Within GGA-PBE, La2YAlO6 [P4/mmm] is found to have a volume of 13.6 A^3/atom.